First-principles data

Task: estimate the PET-OMat-S (machine-learned potential) result for ordered PbS₀.₅Te₀.₅ [Cmmm].
Answer: energy relative to the I41/amd order -20.74 meV/atom